Simulation summary

| crystal | symmetry | system | method | remark | result |
|---|---|---|---|---|---|
| Rb2K3Cl5 | C2/m | -1.2% biaxial strain in the (010) plane | DFT (PBEsol) | - | longest distance from Rb to its first shell of neighbours 3.317 Å; strain normal to the (010) plane 0.945 % |
| rock-salt CsF | - | +3% equibiaxial strain in (001), other strain components zero | DFT (PBEsol) | - | computed smallest direct gap 5.474 eV |
| tetragonal NbTiN₂ | P4/mmm, No. 123 | uniaxially strained by +0.8% along [001] | AM05 | doubtful: the k-mesh, or the interpolation on it, may be too coarse | density of states within about 0.2 eV of the Fermi level 0.466 states/eV per atom; mean Fermi velocity 7.628 10⁵ m/s |
| monoclinic AlInSc₂N₄ | Cm, No. 8 | - | DFT (PBE) | - | hole mass (harmonic mean over directions) 0.494 m_e; shear modulus (Hill average) 122.1 GPa; Young's modulus (Hill average) 302.4 GPa |